DFT results

HSE predicts that triclinic AgB₂S₄O₁₆ (space group P1̄) has an electronic contribution to the dielectric constant of 2.58, an optical index n of 1.61, a birefringence δ of 0.207, a below-gap reflectance of 0.054 and an electronic dipole polarizability of 24.6 Å³ per formula unit.